First-principles data

RhNi4Cu4 [No. 139], (100) surface plane, film thickness 7.6 Å
functional: r2SCAN
electronic DOS in a window of about ±0.2 eV centered on the Fermi energy: 0.712 states/eV per atom
degree of spin polarisation around E_F: -60.87 %
maximum atom-resolved spin moment: 0.934 μB

IrCoGe2 [No. 225]
functional: PBEsol
C12: 176.7 GPa
C44: 40.89 GPa
maximum atom-resolved spin moment: 1.152 μB
Poisson's ratio (Voigt–Reuss–Hill average): 0.411
polycrystalline longitudinal sound velocity: 4.505 km/s
transverse acoustic velocity v_T in polycrystalline form: 1.752 km/s